Computed values

diamond (carbon), chromium interstitial, charge-neutral / DFT-PBEsol (remark: its small supercell probably lowers the symmetry; from a small supercell, whose images affect the defect strongly; rough, as a distortion around the defect is nearly unstable) / Cr–C stretching force constant for the nearest C among the neighbors of Cr and of its initial site: 27.9 eV/Å² / Cr–C bond-stretching force constant k (2nd–3rd closest C among the neighbours of Cr and of its original site): 26.2 eV/Å² / Cr–C stretching force constant for the 4th nearest C among the neighbors of Cr and of its initial site: 24.2 eV/Å² / Cr–C stretching force constant for the 5th nearest C among the neighbors of Cr and of its initial site: 16.1 eV/Å² / Cr–C stretching force constant for the 6th nearest C among the neighbors of Cr and of its initial site: 15.0 eV/Å² / Cr–C stretching force constant for the 7th nearest C among the neighbors of Cr and of its initial site: 13.8 eV/Å²